Computed values

Compound, Symmetry, System, Functional, Remark, Result
Cr2ThSi2, No. 139, -, the RPA on the volume (on r2SCAN's orbitals), -, V_0 (RPA) 17.54 Å3/atom
LaIn3S6, P21/m, "gap: HSE06, wavelength: 589, thickness: 500", "r2SCAN with independent particles and HSE06's gap, where absorption reaches 1 per μm", "by direct transitions alone, 0.18 eV above the indirect gap", photon energy at which the absorption coefficient reaches 1 μm⁻¹ 2.10 eV
Ba3PbF8, I4/mmm, -, DD-r2SCANH with spin-orbit coupling, -, calculated bandgap energy 8.61 eV
CaSeO4, No. 62, -, diffusion Monte Carlo on cohesion (with LDA's fixed nodes), -, DMC cohesive energy 4.36 eV atom⁻¹